Ni2Al3 in P-3m1, Y migration by the vacancy mechanism, on Al's site, paired with a vacancy of Al, rich limits set by the pure elements or spontaneous vacancies, ignoring other compounds | optB86b-vdW on r²SCAN geometries (remark: the same calculation in r2SCAN missed its lab check; diffusion in real samples may be far faster) | Ea for diffusion, equilibrium cv, Ni-rich 2.31 eV | Ea for diffusion, equilibrium cv, Al-rich 3.34 eV
TiAl3 in I4/mmm, W migration by the vacancy mechanism, starting from W on Al's site and a vacancy of Al, whose lowest pair has W moved to Ti's site, rich limits set by the pure elements or spontaneous vacancies, ignoring other compounds | optB86b-vdW on r²SCAN geometries (remark: the same calculation in r2SCAN missed its lab check; a lower, disordered structure isn't counted; an upper bound; diffusion in real samples may be far faster) | Ea for diffusion, equilibrium cv, Ti-rich 2.68 eV | Ea for diffusion, equilibrium cv, Al-rich 3.21 eV
ScAl in Pm-3m, cubic, Cu diffusion by exchange with a vacancy, Sc sublattice, paired with V_Sc, rich limits at the elemental references or the onset of spontaneous vacancy formation, other compounds not considered | RPBE on r²SCAN geometries (remark: the same calculation in r2SCAN missed its lab check; the whole cell distorts, so it may depend on the cell's size; may not be converged with the cell's size; an upper bound; diffusion in real samples may be far faster) | Ea for diffusion, equilibrium cv, Sc-rich 2.40 eV | Ea for diffusion, equilibrium cv, Al-rich 1.54 eV
NbC in Fm-3m, cubic, Sb diffusion by exchange with a vacancy, Nb sublattice, paired with V_Nb, rich limits at the elemental references or the onset of spontaneous vacancy formation, other compounds not considered | optB86b-vdW on r²SCAN geometries (remark: the same calculation in r2SCAN missed its lab check; diffusion in real samples may be far faster) | Ea for diffusion, equilibrium cv, Nb-rich 8.32 eV | Ea for diffusion, equilibrium cv, C-rich 8.20 eV
Nb4N3 in I4/mmm, tetragonal, Sn diffusion by exchange with a vacancy, Nb sublattice, paired with V_Nb, rich limits at the elemental references or the onset of spontaneous vacancy formation, other compounds not considered | optB86b-vdW on r²SCAN geometries (remark: the same calculation in r2SCAN missed its lab check; diffusion in real samples may be far faster) | Ea for diffusion, equilibrium cv, Nb-rich 4.93 eV | Ea for diffusion, equilibrium cv, N-rich 2.92 eV
Ta in Im-3m, Fe migration by the vacancy mechanism, on Ta's site, paired with a vacancy of Ta | RPBE on r²SCAN geometries (remark: the same calculation in r2SCAN missed its lab check on differences between solutes) | diffusion activation energy at the equilibrium vacancy concentration 3.97 eV | diffusion activation energy at constant vacancy concentration 1.02 eV
HfN in Fm-3m, cubic, In diffusion by exchange with a vacancy, N sublattice, paired with V_N, rich limits at the elemental references or the onset of spontaneous vacancy formation, other compounds not considered | RPBE on r²SCAN geometries (remark: the same calculation in r2SCAN missed its lab check; diffusion in real samples may be far faster) | Ea for diffusion, equilibrium cv, Hf-rich 2.54 eV | Ea for diffusion, equilibrium cv, N-rich 3.31 eV
TiB2 in P6/mmm, In migration by the vacancy mechanism, on Ti's site, paired with a vacancy of Ti, rich limits set by the pure elements or spontaneous vacancies, ignoring other compounds | PBEsol on r²SCAN geometries (remark: the same calculation in r2SCAN missed its lab check; may not be converged with the cell's size; diffusion in real samples may be far faster) | Ea for diffusion, equilibrium cv, Ti-rich 11.16 eV | Ea for diffusion, equilibrium cv, B-rich 7.77 eV
MoC in P-6m2, hexagonal, Si diffusion by exchange with a vacancy, Mo sublattice, paired with V_Mo, rich limits at the elemental references or the onset of spontaneous vacancy formation, other compounds not considered | DFT-r2SCAN (remark: this method missed its lab check; diffusion in real samples may be far faster) | Ea for diffusion, equilibrium cv, Mo-rich 7.89 eV | Ea for diffusion, equilibrium cv, C-rich 7.46 eV
Ta2N in P-31m, trigonal, Ga diffusion by exchange with a vacancy, Ta sublattice, paired with V_Ta, rich limits at the elemental references or the onset of spontaneous vacancy formation, other compounds not considered | PBEsol on r²SCAN geometries (remark: the same calculation in r2SCAN missed its lab check; diffusion in real samples may be far faster) | Ea for diffusion, equilibrium cv, Ta-rich 6.05 eV | Ea for diffusion, equilibrium cv, N-rich 4.46 eV
IrO2 in P42/mnm, tetragonal, In diffusion by exchange with a vacancy, Ir sublattice, paired with V_Ir, rich limits at the elemental references or the onset of spontaneous vacancy formation, other compounds not considered | optB86b-vdW on r²SCAN geometries (remark: the same calculation in r2SCAN missed its lab check; diffusion in real samples may be far faster) | Ea for diffusion, equilibrium cv, Ir-rich 7.53 eV | Ea for diffusion, equilibrium cv, O-rich 4.69 eV
V2AlC in P63/mmc, hexagonal, Nb diffusion by exchange with a vacancy, replacing aluminum, with an aluminum-site vacancy as its partner | optB86b-vdW on r²SCAN geometries (remark: the same calculation in r2SCAN missed its lab check; diffusion in real samples may be far faster) | equilibrium-vacancy diffusion activation energy with μ_Al set to bulk Al 3.92 eV
Nb2N in P-31m, trigonal, Au diffusion by exchange with a vacancy, Nb sublattice, paired with V_Nb, rich limits at the elemental references or the onset of spontaneous vacancy formation, other compounds not considered | PBEsol on r²SCAN geometries (remark: the same calculation in r2SCAN missed its lab check; diffusion in real samples may be far faster) | Ea for diffusion, equilibrium cv, Nb-rich 6.11 eV | Ea for diffusion, equilibrium cv, N-rich 4.50 eV
PtAl2 in Fm-3m, cubic, K diffusion by exchange with a vacancy, Al sublattice, paired with V_Al, rich limits at the elemental references or the onset of spontaneous vacancy formation, other compounds not considered | PBEsol on r²SCAN geometries (remark: the same calculation in r2SCAN missed its lab check; diffusion in real samples may be far faster) | Ea for diffusion, equilibrium cv, Pt-rich 1.32 eV | Ea for diffusion, equilibrium cv, Al-rich 2.62 eV
TiC in Fm-3m, cubic, K diffusion by exchange with a vacancy, Ti sublattice, paired with V_Ti, rich limits at the elemental references or the onset of spontaneous vacancy formation, other compounds not considered | RPBE on r²SCAN geometries (remark: the same calculation in r2SCAN missed its lab check; an upper bound; a lower path may be missing; diffusion in real samples may be far faster) | Ea for diffusion, equilibrium cv, Ti-rich 4.64 eV | Ea for diffusion, equilibrium cv, C-rich 4.14 eV
IrSi in Pnma, orthorhombic, Sb diffusion by exchange with a vacancy, substitutional on the Si site, paired with a Si vacancy, b < a < c setting, chemical potentials limited by the elemental phases or spontaneous vacancy formation, competing compounds neglected | RPBE on r²SCAN geometries (remark: the same calculation in r2SCAN missed its lab check; an upper bound; diffusion in real samples may be far faster) | Ea for diffusion, equilibrium cv, Ir-rich 2.87 eV | Ea for diffusion, equilibrium cv, Si-rich 4.20 eV